Ta3WB4 (Cm), Imm2 configuration | DFT-PBEsol | mean density of states in a window of roughly ±0.4 eV centred on EF 0.277 states/eV per atom | energy relative to the ordered Cm structure 1.816 meV per atom
Fe10CoPd (C2/m), uniaxial [010] strain of -1% | DFT-PBEsol | mean density of states in a window of roughly ±0.4 eV centred on EF 0.859 states/eV per atom | spin polarization ratio near the Fermi energy -6.27 % | max. atomic spin moment ms 2.706 μ_B | elastic strain energy 0.583 meV per atom | stress along the uniaxial loading direction (positive for tension) -1.596 GPa
CoRh3Bi4P4 (P1) | DFT-PBEsol | mean density of states in a window of roughly ±0.4 eV centred on EF 0.253 states/eV per atom
Pt3ZnSb2 (Cmcm), on the lattice of Pt3BiSb2 | DFT-PBEsol | mean density of states in a window of roughly ±0.4 eV centred on EF 0.418 states/eV per atom
VFe5S8 (Pm) | DFT-r2SCAN | mean density of states in a window of roughly ±0.4 eV centred on EF 0.657 states/eV per atom
Al3VC2P2 (P-3m1) | r²SCAN+SOC | mean density of states in a window of roughly ±0.4 eV centred on EF 0.326 states/eV per atom
CrCoPt6 (P4mm) | r²SCAN-L | mean density of states in a window of roughly ±0.4 eV centred on EF 1.101 states/eV per atom | max. atomic spin moment ms 2.904 μ_B
TaMo3Se8 (P-6m2), ε_biax = +0.8% in the (0001) plane | rev-vdW-DF2 | mean density of states in a window of roughly ±0.4 eV centred on EF 0.217 states/eV per atom | elastic strain energy 1.646 meV per atom | mean in-plane stress (negative in compression) 1.677 GPa
Ba3CaSi2O9 (P-3m1) | DFT-PBEsol | mean density of states in a window of roughly ±0.4 eV centred on EF 0.629 states/eV per atom
Sr3Ga2S6 (I4/mmm) | vdW-DF | mean density of states in a window of roughly ±0.4 eV centred on EF 0.194 states/eV per atom
Sc4CuO7 (C2/m) | DFT-r2SCAN | mean density of states in a window of roughly ±0.4 eV centred on EF 0.067 states/eV per atom
Sb2AsTe (C2/m) | PBEsol+SOC | mean density of states in a window of roughly ±0.4 eV centred on EF 0.551 states/eV per atom
BaCa3Pt6Cu2 (R3m) | vdW-DF-cx | mean density of states in a window of roughly ±0.4 eV centred on EF 0.459 states/eV per atom
Co3GeSi (Cmcm), spins antiparallel between neighbouring (100) planes | DFT-PBEsol | mean density of states in a window of roughly ±0.4 eV centred on EF 0.921 states/eV per atom | max. atomic spin moment ms 0.001 μ_B | energy relative to the ferromagnetically initialized state 13.09 meV per Co atom
Ba3FeSn2O9 (P-3m1) | DFT-PBEsol | mean density of states in a window of roughly ±0.4 eV centred on EF 0.171 states/eV per atom | spin polarization ratio near the Fermi energy 8.97 % | max. atomic spin moment ms 3.164 μ_B
ZrB12 (Fm-3m), ε_biax = +1% in the (001) plane | DFT-PBEsol | mean density of states in a window of roughly ±0.4 eV centred on EF 0.102 states/eV per atom | elastic strain energy 2.493 meV per atom | mean in-plane stress (negative in compression) 5.134 GPa
Mo2VPtSe8 (P2/m), pressurized to 2 GPa | GFN1-xTB (tight binding) (remark: doubtful: it relaxed to a cell whose proportions differ from the given one's by over 8%) | mean density of states in a window of roughly ±0.4 eV centred on EF 1.181 states/eV per atom
Al3P2As (C2/m), Immm configuration | BEEF-vdW | mean density of states in a window of roughly ±0.4 eV centred on EF 0.316 states/eV per atom
ZrCoGe (Pnma), ε_biax = -0.5% in the (001) plane | r²SCAN+SOC | mean density of states in a window of roughly ±0.4 eV centred on EF 0.666 states/eV per atom
MoIr (Pnma), uniaxial [001] strain of -3% | DFT-PBEsol | mean density of states in a window of roughly ±0.4 eV centred on EF 0.752 states/eV per atom | elastic strain energy 20.30 meV per atom | stress along the uniaxial loading direction (positive for tension) -14.73 GPa
Ti5CrMn6 (Immm), uniaxial [010] strain of +3% | revTPSS | mean density of states in a window of roughly ±0.4 eV centred on EF 0.999 states/eV per atom
CrTi2Te4 (C2/m), spins parallel | BEEF-vdW | mean density of states in a window of roughly ±0.4 eV centred on EF 0.729 states/eV per atom | spin polarization ratio near the Fermi energy -2.74 % | max. atomic spin moment ms 3.525 μ_B
SrCoIn (Pnma), at the lattice parameters of SrIrIn | DFT-HSE06 | mean density of states in a window of roughly ±0.4 eV centred on EF 0.674 states/eV per atom
Cu2CoO3 (Pmmn) | SCAN+rVV10 | mean density of states in a window of roughly ±0.4 eV centred on EF 0.433 states/eV per atom | spin polarization ratio near the Fermi energy 3.81 % | max. atomic spin moment ms 2.653 μ_B
MoAu4 (C2/m), (010)-plane biaxial strain: +2%, cell clamped out of plane | DFT-PBEsol | mean density of states in a window of roughly ±0.4 eV centred on EF 0.806 states/eV per atom | max. atomic spin moment ms 1.540 μ_B | mean in-plane stress (negative in compression) 6.596 GPa
IrCo6Ni5 (Cmmm), uniaxial [001] strain of +3% | DFT-HSE06 | mean density of states in a window of roughly ±0.4 eV centred on EF 0.411 states/eV per atom | spin polarization ratio near the Fermi energy -43.74 % | max. atomic spin moment ms 2.193 μ_B
NbWB2 (P1), 60% unlike-species pairs, P1 ordering | DFT (LDA) | mean density of states in a window of roughly ±0.4 eV centred on EF 0.352 states/eV per atom
SnPt4S7Se3 (P3m1), pressurized to 3 GPa | HSE06+D3(BJ) | mean density of states in a window of roughly ±0.4 eV centred on EF 0.050 states/eV per atom
GdSn3 (P4/mmm), uniaxial [110] strain of -1% | DFT-r2SCAN | mean density of states in a window of roughly ±0.4 eV centred on EF 0.500 states/eV per atom | max. atomic spin moment ms 7.181 μ_B | elastic strain energy 0.307 meV per atom | stress along the uniaxial loading direction (positive for tension) -0.445 GPa
La4Cu4As3P (Imm2), pressurized to 6 GPa | DFT-PBEsol | mean density of states in a window of roughly ±0.4 eV centred on EF 0.619 states/eV per atom
Nb3Pd4Si4 (Immm) | DFT (LDA) | mean density of states in a window of roughly ±0.4 eV centred on EF 0.589 states/eV per atom
Hf7AlC2N2 (Pmm2), pressurized to 16 GPa | DFT-PBEsol | mean density of states in a window of roughly ±0.4 eV centred on EF 0.470 states/eV per atom